Calculated properties

| Formula | Symmetry | Case | Functional | Remark | Result |
|---|---|---|---|---|---|
| SrIrRhO6 | P312 | neutral Sr interstitial, 27-atom cell | r2SCAN | - | maximum displacement of a host atom from its unrelaxed position 1.694 Å |
| thortveitite-type In2Si2O7 | - | - | HSE06 | - | computed maximum bandgap in the neighbourhood of the Fermi energy 4.746 eV; computed energy gap between occupied and unoccupied states 4.746 eV |
| cubic barium palladium oxide (BaPd3O4) | Pm-3n | - | r2SCAN | - | N(E) within ~0.4 eV of EF 0.273 states/eV per atom |
| tetragonal intermetallic YSc4 | I4/mmm | - | r2SCAN+SOC | - | N(E) within ~0.2 eV of EF 1.918 states/eV per atom |
| monoclinic gallium iodide (GaI2) | C2 | (1 0 0) facet, 12.4 Å film | PBEsol | - | IP 6.3 eV |
| barium zirconium nitride (BaZrN2) | - | thin film exposing the (100) face, about 10 Å thick, with Pb for the outermost Ba | sX-LDA | - | electron affinity χ 2.7 eV |
| NaLa2TlTe4 | P2/m | neutral Cu interstitial, 32-atom cell, from the pure elements | r2SCAN+SOC | doubtful: it includes the strain energy of another functional's geometry | E_f 1.4 eV |
| tetragonal intermetallic Zr5Fe4Co | P4/mmm | (1 1 0) facet, 4.4 Å film | HSE06 | - | N(E) within ~0.2 eV of EF 0.470 states/eV per atom; spin polarization near the Fermi level -22.58 %; maximum spin magnetic moment on a single atom 2.906 μB |
| monoclinic intermetallic Ti2NbAl9 | C2/m | Al-site Ge (site 2 of 5), 1 in 27 | r2SCAN | - | N(E) within ~0.4 eV of EF 0.311 states/eV per atom |
| intermetallic Zr3Ir2PdAl3 | - | thin film exposing the (10-10) face, about 12 Å thick (on the ordered crystal's own axes), with Ti for the outermost Zr | r2SCAN | - | N(E) within ~0.2 eV of EF 0.588 states/eV per atom |
| monoclinic cobalt platinum selenide (CoPtSe4) | P2/m | - | LDA (VWN) | - | N(E) within ~0.2 eV of EF 0.352 states/eV per atom |
| tetragonal intermetallic Ba2LaAu | P4mm | (1 1 0) facet, 8.3 Å film | PBEsol | - | work function 2.4 eV |
| Sc3AgIn2 | P-3m1 | Au substituting for Ag, 1 in 6 | r2SCAN | - | unit-cell parameter a 4.960 Å; c 12.17 Å; mean dopant–neighbour distance over the 14 closest atoms 3.233 Å; relative variation of the volume per atom -0.177 % |
| cubic intermetallic Zr2TiAl | Fm-3m | (1 1 0) facet, 4.8 Å film | PBEsol+DMFT | - | largest lasting magnetic moment of any d shell in the paramagnetic regime 0.629 μB; largest instantaneous d-shell magnetic moment 1.730 μB; quasiparticle mass enhancement 1/Z 1.248 |
| trigonal lithium copper arsenide (Li2CuAs) | P-3m1 | Li-site Cd, 1 in 36 | r2SCAN+SOC | doubtful: it includes the strain energy of another functional's geometry | ΔE_sub 1.9 eV |
| triclinic strontium hafnium zirconium oxide (Sr4Hf3ZrO12) | P-1 | O-site As (site 6 of 6), 1 in 24 | HSE06 | - | unit-cell parameter a 5.786 Å; b-axis lattice constant 5.787 Å; c 8.527 Å; mean dopant–neighbour distance over the 2 closest atoms 2.525 Å; relative variation of the volume per atom 4.331 % |
| tetragonal intermetallic MgPd5Ga | P4/mmm | - | LDA | - | N(E) within ~0.4 eV of EF 0.737 states/eV per atom |
| Sr2CdAg4Ga3 | P-4m2 | - | OFR2 | - | N(E) within ~0.4 eV of EF 0.517 states/eV per atom |
| monoclinic RbCaVI4Cl2 | C2 | - | PET-OMat-S (machine-learned potential) | - | G_VRH 3.26 GPa; isotropic Young's modulus in the Voigt–Reuss–Hill (VRH) scheme 8.92 GPa; maximum phonon frequency at Γ (simulation cell) 274.8 cm⁻¹; alloy formation enthalpy from the P312 parent compounds RbCaVCl6 and RbCaVI6 0.392 meV/atom; Poisson's ratio (Voigt–Reuss–Hill average) 0.367; vL (polycrystal) 2.136 km/s |
| ScCo2Mg | Cmcm | - | PBEsol | - | formation energy from the elements -0.1 eV per atom |
| monoclinic intermetallic PtPdNi3 | C2/m | neutral Ni-site vacancy (next to 7 Ni, 2 Pd and 3 Pt), 30-atom cell | PBEsol | - | N(E) within ~0.4 eV of EF 1.512 states/eV per atom; spin polarization near the Fermi level -50.93 %; total spin magnetic moment of the cell 15.88 μB; maximum spin magnetic moment on a single atom 0.811 μB |
| monoclinic Ga4SeSTe4 | Cm | - | HSE06 | - | hole effective mass (harmonic mean over directions) 0.446 mₑ; alloy formation enthalpy from the Imm2 parent compounds Ga2SeTe2 and Ga2STe2 0.499 meV/atom |
| rhombohedral PbCdSTe | R3m | (11-20) facet, 6.3 Å film | HSE06@PBE | - | IP 5.5 eV |
| tetragonal intermetallic Ti2Ta5 | I4/mmm | (1 0 0) facet, 4.9 Å film | EAM (force field) | - | surface energy γ 2.1 J/m^2 |